DFT results

formula, symmetry, case, theory, remark, result, expt.
RbZnP, "P6̄m2, No. 187", "substitutional Se impurity at the P site, 1 in every 12 substituted", DFT (r2SCAN), -, a 4.091 Å; c lattice constant 5.473 Å; average distance from the impurity site to the 3 nearest atoms 2.563 Å; change in average atomic volume 1.278 %, -
TiMnAl₂, "P4/mmm, No. 123", "substitutional Re impurity at the Mn site, 1 in every 8 substituted", DFT-PBEsol, -, a 2.782 Å; c lattice constant 7.438 Å; average distance from the impurity site to the 12 nearest atoms 2.681 Å; change in average atomic volume 1.141 %, -
WPd₃, "I4/mmm, No. 139", "substitutional Li impurity at the Pd site (site 2 of 2), 16.7% Li doping", DFT (r2SCAN), -, a 3.793 Å; c lattice constant 8.135 Å; average distance from the impurity site to the 12 nearest atoms 2.746 Å; change in average atomic volume -1.359 %, -
RhPd7, Fm-3m, -, DFT (r2SCAN), -, a 7.786 Å, -
TiRh₃, "P6₃/mmc, No. 194", -, DFT (r2SCAN), -, a 5.459 Å; c lattice constant 4.334 Å; mass density 10.59 g/cm3; avg. NN distance rNN 2.678 Å; minimum nearest-neighbour distance 2.677 Å, TiRh3 (Pm-3m): density = 10.51 g/cm³
Cu2ZnSnS4, I-42m, "Sc substituting for Sn, 1 in 5", DFT (r2SCAN), -, a 5.410 Å; c lattice constant 10.82 Å; average distance from the impurity site to the 4 nearest atoms 2.451 Å; change in average atomic volume -0.098 %, -
Al2NP, R3m, -, r2SCAN+D3(BJ), -, a 3.443 Å; c lattice constant 17.30 Å, -
Hf3Zr2C2N3, Cm, -, DFT (r2SCAN), -, a 5.635 Å; b 3.253 Å; c lattice constant 13.40 Å, -
LaRuIrGa₂, "I4̄m2, No. 119", -, DFT-PBEsol, -, a 4.361 Å; c lattice constant 9.652 Å; mass density 10.34 g/cm3; avg. NN distance rNN 2.619 Å; minimum nearest-neighbour distance 2.461 Å, -
Ag₂CdSnS₃Se, "Cm, No. 8", -, DFT (r2SCAN), -, a 8.257 Å; b 8.145 Å; c lattice constant 7.296 Å; conventional unit-cell parameter β 124.2 degrees, -
Hf3ZrS7Te, P3m1, -, r2SCAN+D3(BJ), -, a 3.669 Å; c lattice constant 24.08 Å, -
ilmenite-type CoMnO₃, -, "substitutional vanadium impurity at the Mn site, 1 in every 8 substituted", DFT (r2SCAN), -, a 4.912 Å; c lattice constant 13.65 Å; average distance from the impurity site to the 6 nearest atoms 1.930 Å; change in average atomic volume 0.422 %, -
Ti3Pt2PdZn2Al, Amm2, "Mn substituting for Ti (site 1 of 2), 16.7% Mn", DFT (r2SCAN), "doubtful: the cells may be in different spin or electronic states, so their differences needn't come from the stated change", a 2.852 Å; b 12.82 Å; c lattice constant 7.407 Å; average distance from the impurity site to the 13 nearest atoms 2.820 Å; change in average atomic volume 0.310 %, -
WPt6Ni, P4/mmm, "Au substituting for Pt (next to 8 Pt and 4 W), 1 in 24", DFT (r2SCAN), -, a 3.930 Å; c lattice constant 7.701 Å; average distance from the impurity site to the 12 nearest atoms 2.769 Å; change in average atomic volume 0.428 %, -
TaMo₈, "I4/mmm, No. 139", -, DFT (r2SCAN), -, a 9.495 Å; c lattice constant 3.168 Å; mass density 11.03 g/cm3; avg. NN distance rNN 2.717 Å; minimum nearest-neighbour distance 2.691 Å, -
AgBi₂O₃F, "P2₁/m, No. 11", "substitutional Ca impurity at the Ag site, 1 in every 4 substituted", DFT (r2SCAN), -, a 7.648 Å; b 3.601 Å; c lattice constant 8.605 Å; average distance from the impurity site to the 2 nearest atoms 2.250 Å; change in average atomic volume 0.691 %, -
Ca₄RhAg₃, "R3̄m, No. 166", -, DFT (r2SCAN), -, a 5.113 Å; c lattice constant 24.97 Å, -
NbRh, P2/m, "Ti substituting for Nb (site 1 of 2), 1 in 12", DFT (r2SCAN), "doubtful: the cells may differ in a second way, such as a distortion that only some of them made, so their differences needn't come from the stated change", a 4.744 Å; b 2.890 Å; c lattice constant 7.172 Å, -
AuAg₂In₂, "Fmm2, No. 42", -, DFT (r2SCAN), -, a 5.205 Å; b 5.231 Å; c lattice constant 14.71 Å; mass density 10.65 g/cm3; avg. NN distance rNN 2.820 Å; mean nearest-neighbour (NN) distance of indium for a coordination number of 10 3.031 Å, -
Cr₂CoGaO₆, "R3, No. 146", -, DFT-PBEsol, -, a 4.912 Å; c lattice constant 13.32 Å, -
Nb3Te2, I4/mmm, "P substituting for Te, 1 in 10", r2SCAN+D3(BJ), -, a 3.476 Å; c lattice constant 18.05 Å; average distance from the impurity site to the 5 nearest atoms 2.576 Å; change in average atomic volume -1.854 %, -
Zr₆CuTe₂, "P31m, No. 157", -, DFT (r2SCAN), -, a 7.656 Å; c lattice constant 3.815 Å, -
ordered MoVS₃.₅Se₀.₅, "P1, No. 1", "substitutional Ta impurity at the Mo site (next to 5 S and 1 Se), 1 in every 4 substituted", r2SCAN+D3(BJ), -, a 3.206 Å; b 5.572 Å; c lattice constant 12.57 Å; average distance from the impurity site to the 6 nearest atoms 2.447 Å; change in average atomic volume 1.973 %, -
GaAl₅P₅As, "Pm, No. 6", "substitutional Te impurity at the P site (site 1 of 5), 1 in every 10 substituted", DFT (r2SCAN), -, a 6.808 Å; b 3.929 Å; c lattice constant 9.609 Å; average distance from the impurity site to the 4 nearest atoms 2.679 Å; change in average atomic volume 2.578 %, -